LAK on r2SCAN geometries run on amorphous InGaZnO4 (cooled at 270 K/ps), O atom (bonded to 2 Ga and 2 Zn at 1.85 to 2.08 Å), defect-free, quenched sample 8 (remark: such values missed their lab check; a learned potential made the glass) finished: oxygen-17 quadrupolar coupling C_Q = -2.80 MHz
HSE06 on r2SCAN geometries run on In-Ga-Zn oxide (amorphous, 3:1:2 metal atomic ratio), O atom (bonded to 3 In; 2.75 Å from the defect) at interstitial H (charge -1; as H on metal; nearest metals In at 1.8 Å, Zn at 1.8 Å, In at 2.8 Å, Zn at 2.8 Å and Zn at 3.0 Å) (remark: such values missed their lab check; a learned potential made the glass; usually not the lowest form at this charge; includes a lasting rearrangement of the glass) finished: oxygen-17 quadrupolar coupling C_Q = 5.24 MHz
r2SCAN with semicore states run on amorphous In-Ga oxide (In:Ga = 1:1), O atom (bonded to 3 Ga at 1.86 to 1.94 Å), defect-free, quenched sample 1 (remark: such values missed their lab check; a learned potential made the glass) finished: oxygen-17 quadrupolar coupling C_Q = 6.50 MHz
r2SCAN run on non-crystalline In₂O₃, O atom (bonded to 4 In; to 3 In without the defect; 3.45 Å from the defect) at interstitial H (charge -1; as a hydroxyl; nearest metals In at 2.6 Å, In at 2.7 Å, In at 2.7 Å, In at 3.2 Å and In at 3.2 Å) (remark: such values missed their lab check; a learned potential made the glass; it may ionize in a larger cell; metals trap two of the electrons, and in HSE06 such forms are almost never as stable as charge +1; includes a lasting rearrangement of the glass) finished: oxygen-17 quadrupolar coupling C_Q = 4.96 MHz, η_Q = 0.45
r2SCAN run on In-Ga-Zn oxide (amorphous, 2:1:3 metal atomic ratio), O atom (bonded to 1 In, 1 Ga and 2 Zn at 1.86 to 2.24 Å), melt-quench model no. 2, without defects (remark: such values missed their lab check; a learned potential made the glass) finished: oxygen-17 quadrupolar coupling C_Q = -2.44 MHz, η_Q = 0.41
LAK on r2SCAN geometries run on In-Ga-Zn oxide (amorphous, 1:2:1 metal atomic ratio), O atom (bonded to 1 In and 2 Ga; 3.79 Å from the defect) at an O vacancy (charge +2; the missing O was bonded to 3 Ga; nearest metals Ga at 2.5 Å, Ga at 2.7 Å, Ga at 3.3 Å, Zn at 3.3 Å and Zn at 3.4 Å) (remark: such values missed their lab check; a learned potential made the glass; includes a lasting rearrangement of the glass; the sign means little, as η is near 1) finished: oxygen-17 quadrupolar coupling C_Q = 5.00 MHz
HSE06 on r2SCAN geometries run on In-Ga-Zn oxide (amorphous, 1:3:2 metal atomic ratio), O atom (bonded to 2 Ga and 1 Zn; to 1 In, 1 Ga and 1 Zn without the defect; 3.68 Å from the defect) at interstitial H (charge -1; as a hydroxyl; nearest metals Ga at 2.4 Å, Ga at 2.4 Å, In at 2.6 Å, In at 2.6 Å and Ga at 3.0 Å) (remark: such values missed their lab check; a learned potential made the glass; it may ionize in a larger cell; metals trap two of the electrons, and in HSE06 such forms are almost never as stable as charge +1; the sign means little, as η is near 1) finished: oxygen-17 quadrupolar coupling C_Q = -5.83 MHz
LAK on r2SCAN geometries run on In-Ga-Zn oxide (amorphous, 2:1:1 metal atomic ratio), O atom (neighbours Zn at 1.91 Å (which has 4 O), Zn at 1.98 Å (4 O), In at 2.20 Å (5 O), In at 2.39 Å (6 O); 2.67 Å from the defect) at an O vacancy (charge +2; the missing O was bonded to 3 In and 1 Zn; nearest metals In at 2.2 Å, In at 2.6 Å, Zn at 2.7 Å, In at 2.7 Å and In at 3.3 Å) (remark: such values missed their lab check; a learned potential made the glass; includes a lasting rearrangement of the glass) finished: oxygen-17 quadrupolar coupling C_Q = 1.03 MHz, η_Q = 0.60